Computed values

Cs$_{2}$TlNiICl$_{5}$ [I4/mmm, #139] by r2SCAN+rVV10 -> net magnetic moment μ 0.00 μ_B/atom
CoRhIr2 [P4mm] by DFT (r2SCAN) -> net magnetic moment μ 0.57 μ_B/atom
Ba$_{2}$Fe$_{3}$IrAs$_{4}$ [C222, #21] by DFT (r2SCAN) -> net magnetic moment μ 0.20 μ_B/atom
Al2ZrN3 [Cmc21] by DFT (r2SCAN) -> net magnetic moment μ 0.00 μ_B/atom
HgReCl$_{6}$ [P-31c, #163] by r2SCAN+rVV10 -> net magnetic moment μ 0.00 μ_B/atom
La$_{2}$ScNi$_{2}$PtC$_{4}$ [Cm, #8] by DFT (r2SCAN) -> net magnetic moment μ 0.00 μ_B/atom
Nb$_{3}$As$_{4}$ [Cm, #8] by r2SCAN+rVV10 -> net magnetic moment μ 0.00 μ_B/atom
TaLaBaO5 [P21/c] by DFT (r2SCAN) -> net magnetic moment μ 0.00 μ_B/atom
Na$_{3}$Si$_{2}$NH$_{4}$F$_{20}$ [P1, #1] by DFT (r2SCAN) -> net magnetic moment μ 0.00 μ_B/atom
Hf$_{2}$Re$_{5}$Al$_{3}$ [R-3m, #166] by DFT (r2SCAN) -> net magnetic moment μ 0.00 μ_B/atom
Sc2Ge5 [P-4m2] by DFT (r2SCAN) -> net magnetic moment μ 0.00 μ_B/atom
CaMg$_{5}$Ni$_{2}$O$_{8}$ [I4/mmm, #139] by DFT (r2SCAN) -> net magnetic moment μ 0.00 μ_B/atom